SevenNet-l3i5 (machine-learned potential) predicts that RbAsCl4 (C2) (remark: doubtful: it relaxed to a cell whose proportions differ from the given one's by over 8%; without LO-TO splitting) has a maximum zone-center phonon frequency (no LO-TO splitting) of 363 cm-1.